Calculated properties

[r2SCAN+rVV10//rev-vdW-DF2] CH2NCCH/NiSi(111) with mixed Ni/Si termination (remark: the same calculation in rev-vdW-DF2 missed its lab check on binding energies): harmonic ΔG_ads at 200 °C, 10 Pa = -2.70 eV, harmonic ΔG_ads at 300 °C, 10 Pa = -2.38 eV, harmonic ΔG_ads at 400 °C, 10 Pa = -2.07 eV
[ωB97M-V//r2SCAN+rVV10] otherwise H-passivated 4H-SiC(000-1) surface with bilayer-high steps, reaction SiH4(g) → SiH3* + H* (dissociative adsorption) at two neighbouring atoms of a step's edge (bare Si and bare Si), 2.62 nm² simulation cell (remark: r2SCAN+rVV10 missed its lab check on barriers; a barrierless path may exist; a spin crossing wasn't calculated; its electronic state is in doubt): activation energy of the reverse reaction = 3.21 eV